DFT results

Formula & Symmetry & Case & Method & Remark & Result \\
\hline
NbMoSi & Ima2 & - & r2SCAN & - & DOS near EF (about ±0.2 eV) 0.765 states/eV per atom; direction-averaged Drude plasma frequency 4.146 eV; ⟨ρλ⟩ (orientational average) 11.07 10⁻¹⁶ Ω m² \\
ordered Ta0.5Nb0.5W & Imm2 & - & LDA & - & DOS near EF (about ±0.2 eV) 0.636 states/eV per atom; Fermi velocity averaged over the Fermi surface 6.113 10⁵ m/s \\
Nb3Ni & Pm-3n & - & PBEsol & - & DOS near EF (about ±0.2 eV) 1.139 states/eV per atom; G_VRH 85.06 GPa; Young's modulus (Voigt–Reuss–Hill average) 223.3 GPa; elastic stiffness c11 375.2 GPa; elastic stiffness c12 110.1 GPa; elastic stiffness c44 62.72 GPa \\
Zn2MgAl2 & I4/mmm & - & MS-B86bl & - & DOS near EF (about ±0.2 eV) 0.276 states/eV per atom \\
Lu4Ir2AgAuC2 & I4/mmm & under +3.38% shear between [100] and [001] & HISS & - & DOS near EF (about ±0.2 eV) 0.201 states/eV per atom; energy relative to the unstrained structure 3.468 meV/atom; shearing stress 1.807 GPa \\
MgRhF6 & R-3 & - & PBEsol & - & DOS near EF (about ±0.2 eV) 0.836 states/eV per atom; degree of spin polarisation around EF -96.54 %; largest single-site spin moment (m_max) 0.574 Bohr magnetons \\
orthorhombic nickel monosilicide & Pnma & under biaxial strain of +4.5% in the (001) plane & LAK & - & DOS near EF (about ±0.2 eV) 0.254 states/eV per atom; energy relative to the unstrained structure 37.43 meV/atom; average of the two in-plane principal stresses (tension taken as positive) 10.12 GPa \\
ZrRhNiIn & F-43m & - & r²SCAN+rVV10 & - & DOS near EF (about ±0.2 eV) 0.711 states/eV per atom; Fermi velocity averaged over the Fermi surface 3.976 10⁵ m/s \\
MgLaNi2As2 & P-3m1 & - & LDA & - & DOS near EF (about ±0.2 eV) 0.490 states/eV per atom \\
Pd3GeSi2 & P4/mmm & - & PBEsol & - & DOS near EF (about ±0.2 eV) 0.398 states/eV per atom; direction-averaged Drude plasma frequency 6.122 eV; Drude plasma frequency for light polarized in the basal plane 6.346 eV; c-axis unscreened plasma energy 5.647 eV; ⟨ρλ⟩ (orientational average) 10.31 10⁻¹⁶ Ω m²; in-plane ρλ product 9.598 10⁻¹⁶ Ω m² \\
CaPtPb2O6 & Cmmm & +1.5% uniaxial strain parallel to [100] & WC & doubtful: the average over energy may be far from the value at the Fermi level itself, and can even change the other way & DOS near EF (about ±0.2 eV) 0.269 states/eV per atom \\
NbCo3Al2 & P4/mmm & - & HSE06 & - & DOS near EF (about ±0.2 eV) 0.312 states/eV per atom; G_VRH 126.3 GPa; Young's modulus (Voigt–Reuss–Hill average) 316.6 GPa; elastic stiffness c11 371.6 GPa; elastic stiffness c12 137.0 GPa; elastic stiffness c13 135.3 GPa \\